Computed values

AlVW2O8 [P2/c]
functional: r2SCAN+U
bulk modulus: 230 GPa

Zr6ON [R32]
functional: r²SCAN
bulk modulus: 139 GPa